Simulation summary

ErPtAs in No. 194
functional: DFT-r2SCAN
reflectance (450 nm): 41 %
reflectance (550 nm): 42 %
reflectance (633 nm): 46 %
reflectance (650 nm): 48 %